## the intermediate in the aqueous cleavage of the Si-H bond of SiH(SiH3)2-H (a cluster model of silicon) by OH⁻, 1 further explicit water, etchant at 1 mol/L, associative path; at this point: adduct
B3LYP-D4/C-PCM results
distance between the central Si and the leaving H: 1.496 Å
new Si–O bond length: 1.822 Å
entering group–reaction centre–leaving group bond angle: 89 degrees

## gaseous SnOI2, name: diiodooxotin
ωB97X-D3(BJ) results
ZPE: 0.102 eV

## hydrogenated a-C containing 36 atom % H (C96H54 supercell), reaction C=C + H2O → C(OH)-CH of one molecule with one C=C bond, at one 1.37 Å bond picked for a low product, with the attacked C bonded to 1 H and 2 C, and the double bond's other C to 3 C at angles of 108° and 127° to the bond
transition-state theory on r2SCAN+rVV10 results
remark: not checked against measurements; the glass is a bond-switching model; may be several orders of magnitude too high; no tunnelling or back reaction
log₁₀ k (k in s⁻¹, from the reactant complex, 25 °C): -34.9
decadic logarithm of the rate in s⁻¹, normalised per bond, with the dissolved molecules in equilibrium with 1 bar of gas at 25 °C: -35.0

## bare α-Al2O3(0001), surface Al atom (bonded to 3 O, and to N of the adsorbate; 0.3 Å above the adsorbate-free surface's top heavy atom) beside intact adsorbed SiH2(NEt2)2, coverage 0.73 per nm²
PBEsol ΔSCF on r2SCAN+rVV10 geometries results
remark: its lab check passed, but had no case like this; partly dissociated, with a bond stretched by over 18%; its calibration, in a metal, may not carry over
Al 2p3/2 binding energy (referenced to the vacuum level of the adsorbate-free surface, calibrated to one measured line): 77.72 eV

## amorphous-phase Ga2O3, O atom (bonded to 3 Ga at 1.86 to 1.88 Å), non-defective cell, melt-quench realization 3
LAK on r2SCAN geometries results
remark: such values missed their lab check; a learned potential made the glass
C_Q(¹⁷O): 6.04 MHz

## initially bare GaN(10-10) surface at HCl coverage of 1.0 nm⁻², surface area of 0.99 nm² per cell
r2SCAN+rVV10 results
avg. Bader partial charge, added H on 1 N: 0.38 e
mean H-N bond length for added H bonded to 1 N: 1.021 Å

## bare (010) surface of NiSi (space group Pnma, b < a and b < c), N atom (bonded to 2 H and C) of intact adsorbed aniline, adsorbed at a surface density of 0.89 × 10¹⁴ per cm²
PBEsol ΔSCF on r2SCAN+rVV10 geometries results
remark: not checked against measurements; the thin slab distorts; the surface is metastable, as it has a lower form
core-level N 1s binding-energy shift (relative to N bonded to 2 H and C in gaseous aniline, after adding the adsorbate-free surface's work function): -0.67 eV

## ligand redistribution Zn(CH3)2(g) + AlH3(g) → ZnH(CH3)(g) + AlH2(CH3)(g)
collision-limit rate theory on CCSD(T)//ωB97X-D3(BJ) results
remark: not checked against measurements; no saddle was found, and the real rate may be far lower
log10 k∞ at 100 °C (upper limit, k∞ in cm³ molecule⁻¹ s⁻¹): -9.3
log10 k∞ at 200 °C (upper limit, k∞ in cm³ molecule⁻¹ s⁻¹): -9.3
log10 k∞ at 300 °C (upper limit, k∞ in cm³ molecule⁻¹ s⁻¹): -9.3
log10 k∞ at 400 °C (upper limit, k∞ in cm³ molecule⁻¹ s⁻¹): -9.2